compound; symmetry; theory; result
Au2FORb6; R-3m; r2SCAN+rVV10; "unscreened free-carrier plasma energy ħω_p 1.59 eV; minimum unscreened plasma energy over polarizations 1.01 eV; lowest plasmon energy 1.41 eV; spectral width of the transmission window above the plasmon 0.46 eV; solar absorptance at zero transmittance 77 %; luminous transmittance T_lum for a 10 nm thin film 90 %"
Pd6PtGa; P4/mmm; DFT-r2SCAN; "unscreened free-carrier plasma energy ħω_p 4.71 eV; minimum unscreened plasma energy over polarizations 3.91 eV; lowest plasmon energy 22.84 eV; LSPR quality factor −ε′/ε″ (λ = 633 nm) 0.74; solar absorptance at zero transmittance 30 %; luminous transmittance T_lum for a 10 nm thin film 24 %"
yttrium rhodium iridium boride Y2RhIr4B4; Fmmm; DFT-r2SCAN; "unscreened free-carrier plasma energy ħω_p 3.09 eV; minimum unscreened plasma energy over polarizations 2.43 eV; lowest plasmon energy 17.18 eV; solar absorptance at zero transmittance 49 %; luminous transmittance T_lum for a 10 nm thin film 23 %; spectral extent of optical hyperbolicity 0.00 eV"
PuNi3-type GdFe3; R-3m; DFT-r2SCAN; "unscreened free-carrier plasma energy ħω_p 2.73 eV; minimum unscreened plasma energy over polarizations 2.41 eV; lowest plasmon energy 8.61 eV; LSPR quality factor −ε′/ε″ (λ = 633 nm) 0.04; solar absorptance at zero transmittance 43 %; luminous transmittance T_lum for a 10 nm thin film 22 %"
Mg-Nb-Pt compound MgNbPt6; P4/mmm; DFT-r2SCAN; "unscreened free-carrier plasma energy ħω_p 3.40 eV; minimum unscreened plasma energy over polarizations 3.18 eV; solar absorptance at zero transmittance 39 %; luminous transmittance T_lum for a 10 nm thin film 11 %; spectral extent of optical hyperbolicity 0.00 eV; interband ε2 averaged over 800–2500 nm 39"
lanthanum iridium aluminum boride La2Ir5AlB2; P4/mbm; DFT-r2SCAN; "unscreened free-carrier plasma energy ħω_p 3.43 eV; minimum unscreened plasma energy over polarizations 3.11 eV; lowest plasmon energy 13.90 eV; solar absorptance at zero transmittance 49 %; luminous transmittance T_lum for a 10 nm thin film 26 %; spectral extent of optical hyperbolicity 0.00 eV"
Sr-Mg-In compound SrMgIn6; P4/mmm; DFT-r2SCAN; "unscreened free-carrier plasma energy ħω_p 5.24 eV; minimum unscreened plasma energy over polarizations 4.80 eV; lowest plasmon energy 10.98 eV; LSPR quality factor −ε′/ε″ (λ = 633 nm) 0.62; solar absorptance at zero transmittance 29 %; luminous transmittance T_lum for a 10 nm thin film 19 %"
nickel iron germanide Ni2FeGe; P4/mmm; DFT-r2SCAN; "unscreened free-carrier plasma energy ħω_p 1.83 eV; minimum unscreened plasma energy over polarizations 1.35 eV; lowest plasmon energy 18.43 eV; LSPR quality factor −ε′/ε″ (λ = 633 nm) 0.19; solar absorptance at zero transmittance 36 %; luminous transmittance T_lum for a 10 nm thin film 15 %"
Y2IrSi; Amm2; DFT-r2SCAN; "unscreened free-carrier plasma energy ħω_p 3.14 eV; minimum unscreened plasma energy over polarizations 1.90 eV; lowest plasmon energy 15.09 eV; LSPR quality factor −ε′/ε″ (λ = 633 nm) 0.21; solar absorptance at zero transmittance 42 %; luminous transmittance T_lum for a 10 nm thin film 26 %"
Li-Hg-In compound Li8Hg2In; R-3m; DFT-r2SCAN; "unscreened free-carrier plasma energy ħω_p 5.73 eV; minimum unscreened plasma energy over polarizations 5.25 eV; lowest plasmon energy 10.09 eV; LSPR quality factor −ε′/ε″ (λ = 633 nm) 3.5; solar absorptance at zero transmittance 19 %; luminous transmittance T_lum for a 10 nm thin film 63 %"
YRhB4; I4/mmm; DFT-r2SCAN; "unscreened free-carrier plasma energy ħω_p 2.73 eV; minimum unscreened plasma energy over polarizations 1.95 eV; lowest plasmon energy 18.68 eV; solar absorptance at zero transmittance 51 %; luminous transmittance T_lum for a 10 nm thin film 26 %; spectral extent of optical hyperbolicity 0.00 eV"
W-Fe-Ir compound WFe2Ir; P4/mmm; DFT-r2SCAN; "unscreened free-carrier plasma energy ħω_p 5.39 eV; minimum unscreened plasma energy over polarizations 5.19 eV; lowest plasmon energy 15.78 eV; LSPR quality factor −ε′/ε″ (λ = 633 nm) 0.00; solar absorptance at zero transmittance 35 %; luminous transmittance T_lum for a 10 nm thin film 12 %"